CaPt3Cu2 [P6/mmm], neutral Ca-on-Cu antisite, 36-atom cell | PBEsol | DOS within ~0.4 eV of E_F 0.514 states/eV per atom
HfTaW2Si2 [Fmm2], neutral Hf vacancy, 36-atom cell, from the pure elements | r2SCAN+SOC (remark: doubtful: it includes the strain energy of another functional's geometry) | defect formation energy 2.45 eV